{"compound": "KPbPtBr6", "space_group": "P1, #1", "method": "r2SCAN+rVV10", "electron density-of-states effective mass [m₀]": 1.1, "N_c at room temperature [per cm³]": 3e+19, "ΔE to next CB (same spin) [eV]": 0.29, "hole eff. mass [m₀]": 4.6, "m_h* (DOS) [m₀]": 6.2, "effective density of states in the valence band at room temperature [per cm³]": 3.9e+20}
{"compound": "Tl3Sc3US8", "space_group": "R-3m, #166", "method": "r2SCAN+rVV10", "electron density-of-states effective mass [m₀]": 7.2, "N_c at room temperature [per cm³]": 4.9e+20, "ΔE to next CB (same spin) [eV]": 0.07, "hole eff. mass [m₀]": 8.9, "m_h* (DOS) [m₀]": 5.6, "effective density of states in the valence band at room temperature [per cm³]": 3.3e+20}
{"compound": "Li3Mg2IrO6", "space_group": "C2/m", "method": "r2SCAN", "electron density-of-states effective mass [m₀]": 6.3, "N_c at room temperature [per cm³]": 4e+20, "ΔE to next CB (same spin) [eV]": 0.12, "hole eff. mass [m₀]": 3.5, "m_h* (DOS) [m₀]": 11, "effective density of states in the valence band at room temperature [per cm³]": 9.6e+20}
{"compound": "K2Rh2GeO6", "space_group": "C2/m", "method": "r2SCAN", "electron density-of-states effective mass [m₀]": 8.1, "N_c at room temperature [per cm³]": 5.8e+20, "energy difference between the first and second conduction bands [eV]": 0.32, "hole eff. mass [m₀]": 17, "m_h* (DOS) [m₀]": 34, "effective density of states in the valence band at room temperature [per cm³]": 5e+21}
{"compound": "FrRuS2", "space_group": "Immm", "method": "r2SCAN+rVV10", "electron density-of-states effective mass [m₀]": 4.9, "N_c at room temperature [per cm³]": 2.7e+20, "ΔE to next CB (same spin) [eV]": 0.03, "hole eff. mass [m₀]": 2.4, "m_h* (DOS) [m₀]": 3.1, "effective density of states in the valence band at room temperature [per cm³]": 1.4e+20}
{"compound": "Li4SnO4", "space_group": "Cmcm, #63", "method": "r2SCAN", "electron density-of-states effective mass [m₀]": 0.54, "N_c at room temperature [per cm³]": 9.9e+18, "energy difference between the first and second conduction bands [eV]": 1.59, "hole eff. mass [m₀]": 3.7, "m_h* (DOS) [m₀]": 5.0, "effective density of states in the valence band at room temperature [per cm³]": 2.8e+20}
{"compound": "sodium tribromide", "space_group": "Pnma, #62", "method": "r2SCAN+rVV10", "electron density-of-states effective mass [m₀]": 7.4, "N_c at room temperature [per cm³]": 5.1e+20, "energy difference between the first and second conduction bands [eV]": 0.00, "hole eff. mass [m₀]": 3.9, "m_h* (DOS) [m₀]": 4.9, "effective density of states in the valence band at room temperature [per cm³]": 2.7e+20}
{"compound": "Na3Ti2VSe6", "space_group": "C2/m", "method": "r2SCAN", "electron density-of-states effective mass [m₀]": 1.8, "N_c at room temperature [per cm³]": 6.1e+19, "ΔE to next CB (same spin) [eV]": 0.21, "energy separation to the opposite-spin conduction band minimum [eV]": 0.20, "hole eff. mass [m₀]": 2.1, "m_h* (DOS) [m₀]": 1.1}
{"compound": "Bi2CoFeO6", "space_group": "P4mm, #99", "method": "r2SCAN+U", "electron density-of-states effective mass [m₀]": 1.7, "N_c at room temperature [per cm³]": 5.5e+19, "ΔE to next CB (same spin) [eV]": 0.05, "hole eff. mass [m₀]": 1.5, "m_h* (DOS) [m₀]": 3.8, "effective density of states in the valence band at room temperature [per cm³]": 1.8e+20}
{"compound": "ordered In0.5Al0.5I2", "space_group": "P21/m, #11", "method": "r2SCAN+rVV10", "electron density-of-states effective mass [m₀]": 2.2, "N_c at room temperature [per cm³]": 8.1e+19, "energy difference between the first and second conduction bands [eV]": 0.12, "hole eff. mass [m₀]": 1.1, "m_h* (DOS) [m₀]": 1.2, "effective density of states in the valence band at room temperature [per cm³]": 3.2e+19}
{"compound": "chalcocyanite (copper sulphate)", "method": "r2SCAN", "electron density-of-states effective mass [m₀]": 5.5, "N_c at room temperature [per cm³]": 3.2e+20, "ΔE to next CB (same spin) [eV]": 0.03, "hole eff. mass [m₀]": 5.5, "m_h* (DOS) [m₀]": 9.8, "effective density of states in the valence band at room temperature [per cm³]": 7.7e+20}
{"compound": "InCr(BO3)2", "space_group": "R-3, #148", "method": "r2SCAN+U", "electron density-of-states effective mass [m₀]": 9.9, "N_c at room temperature [per cm³]": 7.8e+20, "ΔE to next CB (same spin) [eV]": 0.09, "energy separation to the opposite-spin conduction band minimum [eV]": 0.48, "hole eff. mass [m₀]": 3.5, "m_h* (DOS) [m₀]": 7.3}
{"compound": "BaCuCmSe3", "space_group": "Cmcm", "method": "r2SCAN+rVV10", "electron density-of-states effective mass [m₀]": 0.65, "N_c at room temperature [per cm³]": 1.3e+19, "ΔE to next CB (same spin) [eV]": 0.44, "hole eff. mass [m₀]": 0.97, "m_h* (DOS) [m₀]": 1.1, "effective density of states in the valence band at room temperature [per cm³]": 2.7e+19}
{"compound": "CuCrZrS4", "space_group": "Cm, #8", "method": "r2SCAN", "electron density-of-states effective mass [m₀]": 1.4, "N_c at room temperature [per cm³]": 4e+19, "ΔE to next CB (same spin) [eV]": 0.09, "hole eff. mass [m₀]": 1.3, "m_h* (DOS) [m₀]": 1.4, "effective density of states in the valence band at room temperature [per cm³]": 4e+19}
{"compound": "Sr4Nb2O9", "space_group": "P-1, #2", "method": "r2SCAN", "electron density-of-states effective mass [m₀]": 2.2, "N_c at room temperature [per cm³]": 8.4e+19, "energy difference between the first and second conduction bands [eV]": 0.30, "hole eff. mass [m₀]": 20, "m_h* (DOS) [m₀]": 11, "effective density of states in the valence band at room temperature [per cm³]": 9.7e+20}
{"compound": "Sr6Br5Cl7", "space_group": "Amm2, #38", "method": "r2SCAN+rVV10", "electron density-of-states effective mass [m₀]": 0.43, "N_c at room temperature [per cm³]": 7e+18, "energy difference between the first and second conduction bands [eV]": 0.40, "hole eff. mass [m₀]": 3.9, "m_h* (DOS) [m₀]": 3.1, "effective density of states in the valence band at room temperature [per cm³]": 1.4e+20}